DFT results

CsHSe [P21/m, No. 11] / DFT (PBEsol) / hole effective mass mh* harmonically averaged over directions 0.848 m_0
CsRb2Ir3S6 [Cm], +1% biaxial strain in the (001) plane / hybrid DFT (HSE06) (remark: without LO-TO splitting) / ω_max(Γ) 368 cm⁻¹
Eu6STe5 [C2/m, No. 12] / MACE-MPA-0 (machine-learned potential) / mean atomic volume 33 Å³/atom
Ba2ScO3 [Immm, No. 71], uniaxial strain ε = +1.5% along [001] / DFT (r2SCAN) / mean atomic volume 19 Å³/atom
Mn2Ge [P63/mmc, No. 194], under +4.5% shear between [0001] and [11-20] / DFT (PBEsol) / D(E) averaged from about 0.2 eV below to about 0.2 eV above EF 0.939 states/eV per atom / spin polarization around the Fermi energy -18.25 % / largest single-site spin moment (m_max) 2.148 μ_B / energy relative to the unstrained structure 2.390 meV per atom / shear stress 1.481 GPa
SrMgZn [P4/nmm, No. 129] / PET-OMat-S (machine-learned potential) / elastic stiffness coefficient c44 17.60 GPa / ν (Hill average) 0.290 / longitudinal acoustic velocity (polycrystalline average) 3.499 km/s / transverse acoustic velocity vT in polycrystalline form 1.902 km/s / θD from the mean sound velocity 206.3 K
L12-ordered CrPt3 / PBEsol+DMFT / maximum dynamically screened moment of a d shell in the paramagnetic state 3.528 μ_B / largest instantaneous d-electron local moment 3.770 μ_B
In4Co [I4/m, No. 87], lattice fixed to that of Mg4Co / AM05 / D(E) averaged from about 0.2 eV below to about 0.2 eV above EF 0.692 states/eV per atom
In3AlP2As2 [R3m, No. 160] / MN12-SX / theoretical band gap 0.8 eV
Al2RuCu [Fm-3m, No. 225], lattice fixed to that of Ti2RuCu / hybrid DFT (HSE06) / lowest optical-branch frequency at the BZ center (negative for an imaginary mode) 111.5 cm⁻¹
Ta3Rh5 [Amm2] / DFT (PBEsol) / mean atomic volume 15 Å³/atom
KAgO2 [C2/m] / MACE-MPA-0 (machine-learned potential) / mean atomic volume 17 Å³/atom
Rb2AgCuTe2 [P-6m2, No. 187], lattice fixed to that of K2AgCuTe2 / GW (G0W0@HSE06) / theoretical Eg (direct) 1.853 eV
YHfTiIr2 [F222, No. 22] / DFT (r2SCAN) / density ρ 11.36 g cm⁻³ / avg. NN distance rNN 2.724 Å / average distance between Ti and its 4 nearest neighbours 2.609 Å / average distance between Hf and its 4 nearest neighbours 2.609 Å
GdRhH6 [R-3m] / DFT (r2SCAN) / elastic stiffness coefficient c33 129.0 GPa / elastic stiffness coefficient c44 39.93 GPa / largest single-site spin moment (m_max) 6.765 μ_B / ν (Hill average) 0.246 / longitudinal acoustic velocity (polycrystalline average) 4.683 km/s / transverse acoustic velocity vT in polycrystalline form 2.719 km/s
K3TaSeTe3 [R3m, No. 160] / DFT (PBEsol) (remark: without LO-TO splitting) / ω_max(Γ) 278 cm⁻¹
Cs2Cd2F4BrCl [I4mm], on the lattice of Rb2Cd2F4BrCl / WC / theoretical band gap 3.0 eV
AgCuIn2Se3S [P1] / MACE-MPA-0 (machine-learned potential) / ΔHf -0.4 eV atom⁻¹
Ba2MgCdZn2Se6 [C2/m], -0.8% biaxial strain in the (010) plane / PET-MAD-S 1.6 (machine-learned potential) / mean atomic volume 25 Å³/atom
LaPtGe2Al [I4mm, No. 107] / DFT (r2SCAN) (remark: without LO-TO splitting) / ω_max(Γ) 346 cm⁻¹
CsCl-type KH, -1.2% isotropic strain within the (001) plane / DFT (PBEsol) / energy relative to the unstrained structure 1.115 meV per atom / average in-plane normal stress (+ tensile, − compressive) -0.685 GPa
CsRb5Au2Br4 [C2/m, No. 12], -1% isotropic strain within the (001) plane / DFT (PBEsol) / mean atomic volume 41 Å³/atom
MgCdZnSe3 [Imm2] / PET-MAD-S 1.6 (machine-learned potential) (remark: without LO-TO splitting) / ω_max(Γ) 314 cm⁻¹
Sr2SnO2SeS [Cm, No. 8] / SCAN0 / theoretical band gap 4.1 eV